Calculated properties

According to GGA-PBEsol, SrLaOs2N4 [I4/mmm] has a net magnetic moment μ of 0.0 Bohr magnetons per atom.
According to r2SCAN+rVV10, CdLuNaTe3 [No. 63] has a volume per atom of 31 Å^3/atom.